Ga3PAs2, (010) film, about 10 Å thick ({10-10} on the underlying hexagonal axes), with Sb for the outermost As; HSE06; E_vac − E_CBM: 3.64 eV
LuAgTe2 (P-421m), (100) surface, 13.7 Å film; r2SCAN+SOC; E_vac − E_CBM: 4.42 eV
Ti2Pd2Ag, (100) film, about 15 Å thick (on the ordered crystal's own axes); r²SCAN (remark: doubtful: the cells may be in different spin or electronic states, so their differences needn't come from the stated change); density of states within about 0.2 eV of the Fermi energy: 1.032 states/eV per atom
TaWMo2S8 (#6), neutral point defect V_Mo (site 1 of 2), 24-atom cell; HSE06; density of states within about 0.4 eV of the Fermi energy: 0.240 states/eV per atom
Rb8Pt2As3P (#8); PBEsol; density of states within about 0.4 eV of the Fermi energy: 0.683 states/eV per atom; mixing enthalpy with respect to R-3m Rb4PtAs2 and R-3m Rb4PtP2: -0.137 meV/atom
HfSn3Te4 (I4mm); r2SCAN+rVV10 (remark: doubtful: the cell and its end members may not have kept one structure); mixing enthalpy with respect to P4/nmm HfTe and P4/nmm SnTe: 231.5 meV/atom
Mg3Sc3Pd2Au (P-62m), (10-10) surface, 6.2 Å film; r²SCAN; computed VBM–CBM gap: 0.00 eV
CaGeO3 perovskite (#62), point defect As_Ge, 1 in 8; WC; computed largest spacing between adjacent energy levels near the Fermi level: 1.778 eV; computed HOMO-LUMO gap: 0.000 eV
Ti3GeN2 (#194), neutral point defect V_Ge, 48-atom cell, from the pure elements; PET-OMAD-S (machine-learned potential); energy of formation: 2.13 eV
Rh5PtAl6 (#65), neutral point defect V_Rh (site 3 of 3), 36-atom cell, from the pure elements; vdW-DF (remark: doubtful: it includes the strain energy of another functional's geometry); energy of formation: 1.38 eV
Ta2Pd4Au3 (#12); MS1; density of states within about 0.2 eV of the Fermi energy: 0.297 states/eV per atom
Ga4Al3P4As3 (R3m), neutral Al vacancy (site 1 of 3), 42-atom cell, from the pure elements; r²SCAN; energy of formation: 5.54 eV
monoclinic double perovskite Sr2CoWO6, point defect Mo_W, 1 in 4; HSE06; total magnetic moment per cell: 12 μB; largest atomic spin magnetic moment: 2.701 μB
MnFe6Pt2Ni (#99), point defect Co_Fe (next to 8 Fe and 4 Ni), 16.7% Co; PBEsol; lattice parameter a: 2.660 Å; cell length c: 16.70 Å; average distance from the dopant site to its 12 nearest neighbors: 2.495 Å; change in cell volume per atom: -0.608 %
WRu5Si4 (P4/mmm), Pd substituting for Ru (8-fold site), 20% Pd; PBEsol (remark: doubtful); density of states within about 0.4 eV of the Fermi energy: 0.378 states/eV per atom
LuCu2O4 (#88), neutral point defect Cu_Lu, 28-atom cell; r²SCAN; total magnetic moment per cell: 1.969 μB; largest atomic spin magnetic moment: 0.599 μB
Pd4Ni2Pt3 (#42); r²SCAN; computed VBM–CBM gap: 0.00 eV
MgRh4Zn2In (P4/mmm), neutral In-on-Zn antisite (site 2 of 2), 32-atom cell; r²SCAN; mean outward NN displacement Δr around the defect: 0.041 Å; greatest distance moved by any host atom: 0.042 Å
A15 Nb3In, vanadium on the Nb site, 1 in 24; BEEF-vdW; density of states within about 0.4 eV of the Fermi energy: 1.346 states/eV per atom
ZnTe (F-43m), Sn substituting for Te, 1 in 16; PBEsol+U (remark: doubtful); total magnetic moment per cell: 0.001 μB; largest atomic spin magnetic moment: 0.000 μB
Sr3InRhO6 (#167), point defect Ru_Rh, 1 in 4; HSE06 (remark: doubtful); computed largest spacing between adjacent energy levels near the Fermi level: 2.158 eV
LaZr2NiN4 (#63); SOGGA; density of states within about 0.4 eV of the Fermi energy: 0.390 states/eV per atom
HfZrSbAs (#186), neutral point defect Sb_As, 32-atom cell, from the pure elements; HSE06 (remark: doubtful: it includes the strain energy of another functional's geometry); energy of formation: 1.53 eV
Ca3NSb (#194), point defect Sn_Sb, 1 in 6; TASK; computed largest spacing between adjacent energy levels near the Fermi level: 1.730 eV; computed HOMO-LUMO gap: 0.000 eV